DFT results

According to DFT-r2SCAN, Ga2O3 [C2/m] (β-gallia-type structure, axes b < c < a, β = 104°, in tension along [100], other stresses relaxed) has a shortest Ga–O bond length at peak stress among bonds present in the unstrained crystal of 1.84 angstrom and a largest separation of initially neighbouring gallium and oxygen atoms at the highest stress reached of 2.30 angstrom. At the RPBE//rev-vdW-DF2 level, Ni(acac)2 adsorbed on Al/Ni-terminated NiAl(110) precovered with 1.2 acac per nm² (1.64 nm² cell, acac: acetylacetonate) (remark: the same calculation in rev-vdW-DF2 missed its lab check on clean surfaces) shows a chemisorption or physisorption energy (negative if bound) of 0.99 eV and a ΔE_ads relative to the clean surface (positive = weaker adsorption) of 0.92 eV. According to scalar-relativistic MP2, an isolated system of one neutral lithium atom and one neutral sodium atom (lowest-energy electronic solution found, vs. two non-interacting atoms) (remark: not checked against measurements) has a pair potential V(r) at r = 0.6 Å of 79.02 eV, a pair potential V(r) at r = 0.7 Å of 47.66 eV, a pair potential V(r) at r = 0.8 Å of 29.21 eV, a pair potential V(r) at r = 0.9 Å of 18.39 eV, a pair potential V(r) at r = 1 Å of 11.99 eV and a pair potential V(r) at r = 1.1 Å of 8.145 eV. According to DFT-r2SCAN, antipolar orthorhombic (Pbca) HfO2 with Zr on 25% of the cation sites, with the dopants filling adjacent cation planes in turn, normal to the polar phase's c axis (Hf₂₄Zr₈O₆₄ supercell, zero stress) (remark: not checked against measurements) has an energy relative to the polar orthorhombic Pca2_1 phase of -14.5 meV per formula unit. According to DFT-PBEsol, δ′-LiAl₃ (remark: not checked against measurements) has a squared Drude plasma energy of 75.9 eV². At the r2SCAN + T-matrix and Boltzmann transport level, Sb on As's site in cubic BAs [F-43m] (neutral, 1e20 defects/cm³) (remark: this method missed its lab check) shows a lattice thermal conductivity at 300 K with defect scattering from the mass difference only of 223 W/(m·K) and a phonon thermal conductivity at 300 K with defect-induced force-constant changes but no mass difference of 709 W/(m·K). According to PBEsol + Boltzmann transport, pristine Al-terminated (100) surface of CsCl-type IrAl (1×1 surface unit cell) (remark: the same calculation in r2SCAN missed its lab check on pure metals) has a non-specularity 1 − p of electron scattering (0 if specular) of 0.007, a surface-scattering contribution to the resistivity–thickness product per surface, thick-film limit of 0.34 μΩ cm nm, a diffuse fraction (1 − p) for the unrelaxed atomic positions, 0 for mirror-like reflection of 0.010 and a resistivity increase due to surface scattering times film thickness, per surface, for thick films with specularity set to zero of 48.34 μΩ cm nm. At the rev-vdW-DF2//r2SCAN+rVV10 level, the reaction IrCl2(CO)* → IrCl2(CO)(g) at the added Ir atom (originally bonded to 3 Ir) on Ir(111) with an adatom (1.59 nm² slab cell) (remark: not checked against measurements; a state may be metastable) shows an energy required for desorption of the etch product of 3.98 eV. At the optB88-vdW on rev-vdW-DF2 geometries level, an ordered monolayer of the sulfonic acid C4H10O3S (R-SO3H → RSO3* + ½ H2, R = butyl) on adsorbate-free Mo(110) surface (remark: not checked against measurements; a small difference, which magnifies errors) shows an incremental reaction energy per added molecule (3.58 → 4.09 nm⁻², negative if exothermic) of -3.3 eV and an incremental reaction energy per added molecule (4.09 → 4.77 nm⁻², negative if exothermic) of -3.0 eV. At the r2SCAN with semicore states level, an O atom (bonded to 4 Zn at 1.93 to 1.98 Å) in a-GaZnO (Ga:Zn = 1:2) (no defects, quench #1) (remark: such values missed their lab check; a learned potential made the glass) shows an oxygen-17 quadrupolar coupling C_Q of 3.05 MHz. According to PBEsol on rescaled r2SCAN geometries, a free-standing 0.62 nm thick (111) film of NiSi2 [Fm-3m] (6 atomic layers, both faces Si-terminated and cut 0.78 Å above the next Ni layer, with 8 O atoms/nm² adsorbed in an ordered layer on the top face) (remark: this method missed its lab check on elements' work functions) has a work function Φ averaged over both faces of 5.37 eV. At the CCSD(T)//ωB97X-D3(BJ) level, F⁻ formation from gaseous AsF₂Cl by electron-induced ion-pair dissociation, leaving AsFCl⁺ (remark: not checked against measurements) shows a thermodynamic threshold (T = 0 K) of 10.23 eV. According to r2SCAN+rVV10, an S atom (bonded to O and 2 Cl, and to Si of the surface) of intact adsorbed SOCl2 on bare NiSi(010), in the setting Pnma, whose b is the shortest axis (coverage 0.89 per nm²) (remark: the thin slab distorts; the surface is metastable, as it has a lower form; at best metastable, as a reacted form is lower) has a S-O bond distance of 1.58 angstrom, a distance from S to its nearest bonded Cl neighbour of 2.38 angstrom, a largest bond length d(S–Cl) of 2.41 angstrom, a sulfur–silicon bond distance to the surface of 2.52 angstrom and a height above the topmost non-hydrogen atom of the adsorbate-free surface of 2.1 angstrom. At the r2SCAN+rVV10 level, polar o-ZrO₂ with 3.12% of the cations replaced by Ca and 1.56% of the O sites left vacant as compensation ((111) film with εxx = εyy = -1% in the film plane, one Zr₃₁CaO₆₃ SQS supercell, all polar units switched together via the tetragonal phase) shows a volume per cation at the transition state of 33.79 Å³ and a calculated band gap Eg (at the transition state) of 4.17 eV. At the ωB97M(2)//PBE0-D3(BJ) level, the gas-phase reaction RuHF5 → RuF4 + HF (remark: not checked against measurements; a species has a lower, rearranged form) shows a reaction enthalpy ΔHr at T = 298 K of -216.5 kJ mol⁻¹. At the DFT-PBEsol level, a 4-atom Sb cluster on CH₃-terminated Si(111), with one CH₃ per top-layer Si atom (adsorption only, no surface reaction) (remark: the same calculation in r2SCAN+rVV10 missed its lab check) shows an energy of the heaped or upright form less the flat-lying form of -1.96 eV. According to r2SCAN on r2SCAN+rVV10 geometries, the reaction Si-H + H2S → Si-SH + H2 of one molecule with one Si-H bond in amorphous silicon nitride with 20 at.% incorporated H (SiN:H, simulated as Si₄₄N₆₂H₂₆) (for a single site chosen for its low-energy transition state, bond length 1.48 Å, the Si under attack bound to 1 H and 3 N and the departing H to 1 Si) (remark: not checked against measurements; the glass is a bond-switching model) has an initial-state energy (molecule next to the bond) referenced to the free gas and the bare glass of -0.47 eV. At the ωB97X-D3(BJ) level, gaseous SiH3(SiMe3)⁺ (doublet, cation of: (trimethylsilyl)silane) shows a center–ligand internuclear distance R(Si–H) of 1.477 angstrom, a Si–Si distance of 2.638 angstrom, a H-Si-H angle (at the central atom) of 117 degrees and a H-Si-Si angle (at the central atom) of 101 degrees. At the LAK ΔSCF on r2SCAN geometries level, an In atom (neighbours O at 2.09, 2.18, 2.21, 2.29 and 2.29 Å; nearest metal Ga at 2.96 Å; 1.85 Å from the defect) at an O vacancy (charge +2; the missing O was bonded to 2 In and 1 Ga; nearest metals In at 1.9 Å, In at 2.5 Å, Ga at 2.7 Å, Ga at 3.4 Å and In at 3.8 Å) in a-InGaZnO₄ (low density, 4.75 g/cc) (remark: not checked against measurements; a learned potential made the glass; without the cell's charged background, about 0.2 eV higher per unit of positive charge) shows an In 3d core-level binding energy shift relative to the In average in the defect-free film of 1.13 eV. At the scalar-relativistic r2SCAN level, an isolated pair of neutral Zn and Ir atoms (lowest electronic state found, the interaction energy over the bare nuclei's repulsion) (remark: not checked against measurements) shows a ratio of the interatomic potential to the unscreened nuclear Coulomb repulsion at 0.35 Å of 0.0847, a ratio of the interatomic potential to the unscreened nuclear Coulomb repulsion at 0.4 Å of 0.0656, a ratio of the interatomic potential to the unscreened nuclear Coulomb repulsion at 0.45 Å of 0.0519, a ratio of the interatomic potential to the unscreened nuclear Coulomb repulsion at 0.5 Å of 0.0415, a ratio of the interatomic potential to the unscreened nuclear Coulomb repulsion at 0.6 Å of 0.0262 and a ratio of the interatomic potential to the unscreened nuclear Coulomb repulsion at 0.7 Å of 0.0166. At the ωB97X-D3(BJ) level, gaseous AgCl(PH3)⁻ (doublet, anion of: chloro(phosphine)silver) shows a ZPE of 0.664 eV, a smallest harmonic wavenumber of 38 1/cm and a maximum harmonic wavenumber ν̃_max of 2489 1/cm. According to transition-state theory with Eckart tunneling on PBE0-D3(BJ)//ωB97X-D3(BJ), the ligand-exchange channel leading from Si(CH₃)₃(N(CH₃)₂) + AlH₃ to SiH(CH₃)₂(N(CH₃)₂) + AlH₂(CH₃) in the gas phase (remark: not checked against measurements) has a common logarithm of the high-pressure limiting rate coefficient in cm³ molecule⁻¹ s⁻¹ at 100 °C of -24.1, a common logarithm of the high-pressure limiting rate coefficient in cm³ molecule⁻¹ s⁻¹ at 200 °C of -22.3, a common logarithm of the high-pressure limiting rate coefficient in cm³ molecule⁻¹ s⁻¹ at 300 °C of -21.0 and a common logarithm of the high-pressure limiting rate coefficient in cm³ molecule⁻¹ s⁻¹ at 400 °C of -20.1. According to scalar-relativistic LDA, an isolated pair of neutral Be and Tc atoms (lowest electronic state found, head-on collision, by centre-of-mass energy) (remark: not checked against measurements) has a closest-approach distance at 1000 eV of 0.3533 angstrom and a closest-approach distance at 3000 eV of 0.2131 angstrom. At the DFT-r2SCAN level, an O atom (bonded to 4 In; 3.04 Å from the defect) at interstitial H (charge -1; as a hydroxyl; nearest metals In at 2.4 Å, In at 2.6 Å, Zn at 2.6 Å, In at 2.6 Å and In at 3.3 Å) in amorphous In-Ga-Zn-O (In:Ga:Zn = 2:1:1) (remark: not checked against measurements; a learned potential made the glass; it may ionize in a larger cell; metals trap two of the electrons, and in HSE06 such forms are almost never as stable as charge +1; without the cell's charged background, about 0.2 eV higher per unit of positive charge; with the core hole its sign may differ) shows an O 1s binding energy shift in the initial-state approximation, relative to the O mean in the pristine film of 0.03 eV and an O 1s BE shift (initial state only, same atom, defective minus pristine) of -0.30 eV.